Co6Ge6Li (10-11) in P6/mmm, No. 191
functional: r²SCAN
surface energy γ: 1.50 J/m2

Rh4Si3Sr in P21/m, No. 11
functional: r2SCAN, from the Fermi surface
average plasma frequency: 3.03 eV